Computed values

RbCa4P2As [P4/mmm] | r2SCAN+SOC | electron effective mass m*: 0.53 m0